First-principles data

Compound, Space group, Functional, Remark, Enthalpy of mixing ΔH_mix from the Pm-3m end members Pd3Sn and La3Sn [meV/atom]
La2PdSn, P4/mmm, PET-OMAD-S (machine-learned potential), doubtful: the cell and its end members may not have kept one structure, -224.8
Sn2Pd5La, "I4/mmm, No. 139", vdW-DF-C09, doubtful: it includes the strain energy of another functional's geometry, -37.12